{"compound": "Ir3SnPb2", "space_group": "R32", "method": "WC", "remark": "doubtful: it includes the strain energy of another functional's geometry", "energy of mixing from IrSn and IrPb in the P63/mmc structure [meV/atom]": 2.181}